First-principles data

compound & system & functional & remark & result \\
\hline
amorphous ternary oxide containing gallium and zinc in a mole ratio of 5 to 1 & O atom (bonded to 3 Ga at 1.82 to 1.93 Å), defect-free, quenched sample 8 & r2SCAN with semicore states & such values missed their lab check; a learned potential made the glass & C_Q (e²qQ/h) of ¹⁷O 5.51 MHz \\
amorphous-phase In2O3 & O atom (bonded to 4 In; 3.26 Å from the defect) at interstitial H (charge +1; as a hydroxyl; nearest metals In at 2.6 Å, In at 2.6 Å, In at 2.6 Å, In at 2.7 Å and In at 2.8 Å) & DFT-r2SCAN & such values missed their lab check; a learned potential made the glass & C_Q (e²qQ/h) of ¹⁷O 2.21 MHz; η (EFG) 0.08 \\
amorphous In-Ga-Zn oxide (In:Ga:Zn = 1:1:2) & O atom (bonded to 1 Ga and 3 Zn; 2.50 Å from the defect) at an O vacancy with one H 2.2 Å away (charge -1; as H on metal; the missing O was bonded to 2 Ga and 1 Zn; the metals nearest to the vacant site are Ga at 1.6 Å, Zn at 1.7 Å, Ga at 2.7 Å, Zn at 3.1 Å and Zn at 3.2 Å) & DFT-r2SCAN & such values missed their lab check; a learned potential made the glass; metals trap two of the electrons, and in HSE06 such forms are almost never as stable as charge +1; includes a lasting rearrangement of the glass & C_Q (e²qQ/h) of ¹⁷O -2.03 MHz; η (EFG) 0.34 \\
amorphous In-Ga-Zn oxide (In:Ga:Zn = 5:1:6) & O atom (bonded to 2 In and 1 Zn; to 3 In and 1 Zn without the defect; 2.53 Å from the defect) at an O vacancy holding one H (charge -1; as H on metal; the missing O was bonded to 3 In and 1 Zn; nearest metals Zn at 1.7 Å, In at 1.9 Å, In at 2.7 Å, Zn at 3.1 Å and In at 3.2 Å) & DFT-r2SCAN & such values missed their lab check; a learned potential made the glass; metals trap two of the electrons, and in HSE06 such forms are almost never as stable as charge +1 & C_Q (e²qQ/h) of ¹⁷O -3.07 MHz; η (EFG) 0.33 \\
amorphous Ga-Zn oxide (Ga:Zn = 1:1) & O atom (bonded to 2 Ga and 1 Zn; 3.93 Å from the defect) at interstitial H (charge +1; as a hydroxyl; nearest metals Zn at 2.4 Å, Zn at 2.5 Å, Zn at 2.5 Å, Ga at 3.0 Å and Zn at 3.0 Å) & LAK on r2SCAN geometries & such values missed their lab check; a learned potential made the glass & C_Q (e²qQ/h) of ¹⁷O 4.89 MHz \\
amorphous ternary oxide containing indium and zinc in a mole ratio of 1 to 2 & O atom (bonded to 1 In and 3 Zn at 1.95 to 2.15 Å), defect-free, quenched sample 7 & LAK on r2SCAN geometries & such values missed their lab check; a learned potential made the glass; the sign means little, as η is near 1 & C_Q (e²qQ/h) of ¹⁷O 1.81 MHz \\
amorphous ternary oxide containing gallium and zinc in a mole ratio of 1 to 5 & O atom (bonded to 4 Zn at 1.91 to 1.98 Å), defect-free, quenched sample 6 & LAK on r2SCAN geometries & such values missed their lab check; a learned potential made the glass & C_Q (e²qQ/h) of ¹⁷O 1.01 MHz \\
amorphous-phase InGaZnO4 & O atom (bonded to 1 In, 1 Ga and 1 Zn; 3.93 Å from the defect) at an O vacancy holding one H (charge -1; as H on metal; the missing O was bonded to 3 In and 1 Zn; nearest metals In at 2.1 Å, In at 2.1 Å, In at 2.4 Å, Zn at 2.4 Å and Zn at 3.0 Å) & LAK on r2SCAN geometries & such values missed their lab check; a learned potential made the glass; it may ionize in a larger cell; metals trap two of the electrons, and in HSE06 such forms are almost never as stable as charge +1 & C_Q (e²qQ/h) of ¹⁷O 3.24 MHz \\